Calculated properties

## trigonal NbW₂MoS₈ in P3m1, #156, uniaxial [11̄00] strain of +1.2%
HSE06 hybrid DFT results
calculated VBM–CBM gap: 0.00 eV

## monoclinic Nb₂Mo₃Se₁₀ in Cm, #8
r²SCAN+D3(BJ) results
shortest Mo–neighbor distance in the first coordination shell: 2.517 Å
longest center-to-vertex distance in the Mo coordination polyhedron: 2.555 Å

## monoclinic SnHg₂Zn₃Se₆ in C2, #5
DFT (PBEsol) results
Se-site bond length averaged over the 6 nearest neighbours: 2.766 Å

## hexagonal Zr₆NiSn₂ in P6̄2m, #189
DFT (PBEsol) results
average volume per atom: 20.8 A^3/atom

## orthorhombic Mo₂Mn₃Al in Cmmm, #65
PET-OMat-S (machine-learned potential) results
bulk modulus B: 225 GPa

## Ga₂TeSe, 2D form
DFT-LDA results
remark: doubtful
electron affinity: 4.32 eV

## orthorhombic TaMo₆ in Fmmm, #69
HSEsol results
density of states within about 0.2 eV of the Fermi energy: 0.409 states/eV per atom

## monoclinic Y₅Te₇ in C2/m, #12
MACE-MPA-0 (machine-learned potential) results
formation energy per atom: -1.43 eV/atom

## YLuLa2O6 in P-3m1
r2SCAN meta-GGA results
remark: doubtful
direction-averaged hole mass mh (harmonic mean): 4.387 m0

## KNp2Se6 in Immm
SevenNet-l3i5 (machine-learned potential) results
formation energy per atom: -1.02 eV/atom

## argyrodite Li₆PO₅Br, (001)-plane biaxial strain: +1%
r2SCAN meta-GGA results
calculated direct band gap: 6.195 eV

## triclinic C₄H₅BrN₂O in P1̄, #2, at 3 GPa
PET-OMat-S+D3(BJ) (machine-learned potential) results
remark: without LO-TO splitting
highest phonon wavenumber at q = 0 (without LO–TO splitting): 3538 cm-1

## W3S4Se2 in P3m1
GFN1-xTB (tight binding) results
remark: doubtful: it relaxed to a cell whose proportions differ from the given one's by over 8%
calculated direct band gap: 1.282 eV

## FePd3B4 in Pmm2, spins up-up-down
DFT-LDA results
remark: doubtful
energy difference E − E(ferromagnetic start): -2.571 meV per Fe atom

## orthorhombic Ag₂CdGeSSe₃ in Aem2, #39
HSE06 hybrid DFT results
energy difference ΔE with respect to the Cm ordered configuration: 0.620 meV per atom

## CeCoAs2 in P4/nmm
PET-OMat-S (machine-learned potential) results
single-crystal elastic constant C44: 63.21 GPa
Poisson's ratio (Hill): 0.241
vL (polycrystal): 4.547 km/s
isotropic aggregate VS: 2.655 km/s
Debye temperature derived from elastic moduli: 328.4 K

## rhombohedral LiTmS₂ in R3̄m, #166
PET-OMat-S (machine-learned potential) results
remark: without LO-TO splitting
highest phonon wavenumber at q = 0 (without LO–TO splitting): 281 cm-1

## trigonal VMo₃S₇Se in P3m1, #156, fixed NbMo₃S₇Se cell
r²SCAN+D3(BJ) results
calculated VBM–CBM gap: 0.00 eV

## V3O in I-42m
r2SCAN meta-GGA results
crystallographic density Dx: 6.260 g/cm³
nearest-neighbor distance averaged over all atoms: 2.096 Å
cell length a: 9.333 Å
c: 4.113 Å
O-site bond length averaged over the 8 nearest neighbours: 2.253 Å

## tetragonal lead(IV) sulfide in P4/nmm, #129
r2SCAN meta-GGA results
lowest optical phonon frequency at Γ (imaginary shown as negative): 21.88 cm-1

## Pb3GeS2SeTe in I4mm
HSE06 hybrid DFT results
calculated direct band gap: 0.529 eV

## rhombohedral LiHoO₂ in R3̄m, #166
r²SCAN0 results
average volume per atom: 12.0 A^3/atom

## orthorhombic Mn₂AlGaGe₂ in Imma, #74, alternating spin-up and spin-down (110) planes
DFT (PBEsol) results
net spin moment: 0.00 μB per atom

## monoclinic Zr₂PdNiSi₄ in Pm, #6
r2SCAN meta-GGA results
Zr-site bond length averaged over the 12 nearest neighbours: 2.931 Å

## cubic rhenium ditelluride in Pa3̄, #205
r²SCAN+rVV10 results
density of states within about 0.4 eV of the Fermi energy: 1.048 states/eV per atom
total energy per atom referenced to the 2H (trigonal prismatic) polymorph: 27.82 meV per atom

## hexagonal CaCu₂Al in P6₃/mmc, #194
r2SCAN meta-GGA results
average volume per atom: 19.3 A^3/atom

## monoclinic BaSb in C2/m, #12
vdW-DF-cx results
density of states within about 0.2 eV of the Fermi energy: 0.229 states/eV per atom
mean carrier speed at the Fermi energy: 3.158 10⁵ m/s
energy relative to the P6̄2m phase: 18.16 meV per atom

## cubic Rb₂UBr₆ in Fm3̄m, #225
DFT (PBEsol) results
formation energy per atom: -1.64 eV/atom

## tetragonal NbW₂CrN₂ in P4mm, #99
r2SCAN meta-GGA results
density of states within about 0.2 eV of the Fermi energy: 0.326 states/eV per atom

## orthorhombic PdNSe₂F₆ in Cmmm, #65
r²SCAN+D3(BJ) results
crystallographic density Dx: 4.213 g/cm³
nearest-neighbor distance averaged over all atoms: 1.832 Å
cell length a: 7.532 Å
b: 7.690 Å
c: 5.340 Å
avg. 1NN shell distance (Se site): 1.645 Å

## SrNiCl6 in R-3
LDA+U results
remark: doubtful
direction-averaged hole mass mh (harmonic mean): 2.201 m0

## tetragonal Zr₅W₄ in I4/mmm, #139
PET-OMAD-S (machine-learned potential) results
average volume per atom: 18.8 A^3/atom